Tm2MoO6 in C2/c was studied in r2SCAN (remark: 4f levels left out), where its calculated band gap equals 2.23 eV.

Within r2SCAN+rVV10, CeCdBr6 in C2/m is found to have a band centre from the valence band top (filled shells, Br 4p) of -1.28 eV.

RbYbInSe3 in Cmcm was studied in r2SCAN+rVV10, where its site moments (Yb) equals 0.13 μB.

LiC3O3N3H3Cl in R3m was studied in r2SCAN+rVV10, where its electrons per atom (filled shells, C 2p) equals 1.8, its band centre from the valence band top (filled shells, C 2p) equals -6.53 eV, its electrons per atom (filled shells, O 2p) equals 4.7, its band centre from the valence band top (filled shells, O 2p) equals -2.71 eV, its electrons per atom (filled shells, N 2p) equals 3.9 and its band centre from the valence band top (filled shells, N 2p) equals -5.65 eV.